RPBE//rev-vdW-DF2 gives Al(CH$_{3}$)$_{2}$Cl adsorbed on (111)-oriented, Al/Sc-terminated Al$_{3}$Sc after prior adsorption of 5.2 I atoms per nm² (1.16 nm² of surface per periodic cell) (remark: the same calculation in rev-vdW-DF2 missed its lab check on clean surfaces; the layer rearranges into a higher form than its reference, and a lower one may exist; an adsorbed state may be short-lived) an adsorption energy difference from the bare surface (positive if weaker) of 0.70 eV. HSE06 on r²SCAN geometries gives SiGe:V (F-43m, [V] = 1.5×10²¹ cm⁻³, 6.25% of the Si sublattice) (periodically doped ordered alloy, neutral impurities, r2SCAN cell parameters from before doping, excluding SOC) (remark: not checked against measurements; its carriers are neither clearly free nor bound) an energy shift upon doping of the lowest majority-spin level of the split conduction band minimum of 0.021 eV, a spectral weight of the lowest level arising from conduction-band-edge splitting in the majority-spin channel of 66 %, a shift of the second-lowest majority-spin component of the split CBM relative to the undoped CBM of 0.583 eV and a share of spectral weight in the second-lowest sublevel of the split CBM, majority spin of 24 %. HSE06 hybrid DFT gives a complex of Al on the Ge site and N on the O site ($\mathrm{Al_{Ge}}$–$\mathrm{N_{O}}$) in hexagonal germanium dioxide (charge +1, spin 1/2, about C1 symmetry, nucleus: O with 2 Ge at 1.72 to 1.75 Å, 3.0 Å from the atom with the most spin) a spin-up minus spin-down p occupation in the atom's PAW sphere of 0.011 electrons. rev-vdW-DF2 gives an ordered monolayer of the alcohol C4H10O (R-OH → RO* + H*, R = butyl, H* on a surface anion) on pristine MgO(100) (surface density 4.55 molecules per nm², 2 in each cell) (remark: this kind of calculation missed its lab check; such tilts were far too large; protons moved, so the layer isn't quite the equation's product) a tail tilt ⟨θ⟩ from the surface normal of 40.5 degrees. PBEsol on r²SCAN geometries gives vacancy-mediated migration of Cr in trinickel silicide (Ni$_{3}$Si) (Pm$\bar{3}$m, No. 221) (substituting for Ni, as a complex with a vacant Ni site) (remark: the same calculation in r2SCAN missed its lab check; an upper bound) an extrinsic diffusion activation energy (fixed vacancy concentration) of 1.03 eV. HSE06-D3//r²SCAN+rVV10 gives tBuOH adsorbed on bare monoclinic ZrO2(-111) (coverage 0.75 per nm², reacted: split into C4H9O (on Zr) and H (on O), 1 O-H bond opened) (remark: other products may be lower) a reactive adsorption energy E$_{ads}$ vs. gas-phase adsorbate (more negative = stronger binding) of -1.77 eV. RPBE//rev-vdW-DF2 gives HCl on the Si-terminated PtSi(011) surface (axes b < a < c) with a precoverage of 7.6 Pt per nm² (1.58 nm² of surface per periodic cell) (remark: the same calculation in rev-vdW-DF2 missed its lab check on clean surfaces; an adsorbed state may be short-lived; the layer has a lower arrangement that the search missed; it binds differently on the clean surface) an adsorption energy difference from the bare surface (positive if weaker) of 0.07 eV. RPBE//rev-vdW-DF2 gives the reaction Al(C2H5)2I* → Al(C2H5)I* + C2H5* on Al/Cu-terminated θ-CuAl2(101) (remark: a bond is so stretched that an adsorbate may be little more than its pieces; the barrier may be far too high, as the path may not begin at the reactant's lowest pose; no saddle was found on the path) a ΔE$_{max}$ of the proposed path vs. adsorbed reactant of 0.44 eV. B3LYP-D4/C-PCM predicts that the Si–Br bond-breaking reaction of Si(SiH$_{3}$)$_{3}$–Br, a cluster model for Si following halogen-based etching, with OH⁻(aq) (1 explicit waters beyond the reactants, c(etchant) = 1 mol/L, direct, no adduct) (remark: this method missed its lab check; rough, as its top isn't a saddle; with so few waters the barrier may be far off) has a Gibbs free energy rise ΔG (25 °C, between the two barrier-defining points of ωB97M-V) of 34.0 kJ/mol. r²SCAN+rVV10 on rev-vdW-DF2 geometries predicts that an ordered monolayer of the alkyne C8H6 (R-C≡CH → RCC* + ½ H2, R = phenyl) on pristine (111) facet of Ir (surface density 5.24 molecules per nm², 2 in each cell) (remark: this kind of calculation missed its lab check; such changes were mostly too negative) has a coating-induced work function change of -2.60 eV. r²SCAN+rVV10 predicts that the anatase polymorph of TiO$_{2}$ doped substitutionally with 1 Zn (for Ti) and interstitially with 2 H per 16 formula units (minimum-energy configuration among those examined, symmetry P1, at zero applied stress, ideal anatase axes ordered a ≤ b) (remark: not checked against measurements; includes local shifts around the defects) has an average polar displacement of Ti along a of 0.015 angstrom, a site-averaged Ti polar displacement δ$_{b}$ of 0.004 angstrom, a site-averaged Ti polar displacement δ$_{c}$ of 0.001 angstrom and a polarization P from ionic displacements and formal charges of 1.7 μC/cm². r2SCAN meta-GGA gives Cl on O's site next to Y on Al's site in alpha-Al2O3 (R-3c) (in its lowest form at each charge) (remark: the supercell may bias an open shell's anisotropy; not checked against measurements) a change in formation energy per unit tensile biaxial strain in the (001) plane for charge state +2 with the Fermi level at the valence band maximum of -555 meV/%, a minimum ∂E$_{form}$/∂ε over orientations, uniaxial tension along [100] with lateral relaxation, charge state +2, Fermi level at E$_{v}$ of -219 meV/% and a max. dE_f/dε over orientations (uniaxial stress ∥ [100], tensile ε > 0, q = +2, E$_{F}$ = E$_{VBM}$) of -152 meV/%.